Computed values

The reaction SiH4(g) + H* → SiH3* + H2(g) (exchange with a surface group; the molecule's Si atom gives one of its own H atoms to the leaving group, and takes the surface's) at a surface Si atom on Si(001)-(2×1):H at an in-plane strain of +3.0% (2.51 nm² cell) was studied in r2SCAN+rVV10, where its ZPE(TS) − ZPE(adsorbed state) equals -0.11 eV, its zero-point correction to ETS, with the separated reactants as the zero of energy equals -0.07 eV, its ZPE contribution to the adsorption energy of the precursor state before reaction equals 0.04 eV and its change in the reaction energy on including ZPE, for separated reactants going to separated products equals -0.10 eV.
The etch step (*O)2TiF2 + HCl(g) → (*O)TiClF2 + *OH (HCl breaking the Ti-O back bond; once the site has reacted with 1 HF; Ti in place of the reacting Si atom; the site also has a dative bond to *OH) on single-silanol-terminated (101) surface of α-cristobalite SiO2 with a hydroxyl density of 4.9 nm⁻² (1.63 nm² cell) was studied in r2SCAN+rVV10, where its zero-point vibrational energy (ZPVE) correction to the barrier height from the adsorbed state equals 0.08 eV, its ZPE correction to ETS (referenced to the separated reactants) equals 0.13 eV, its zero-point contribution to the adsorption energy of the reactant equals 0.05 eV and its vibrational zero-point correction to the product energy with respect to the infinitely separated reactants equals 0.14 eV.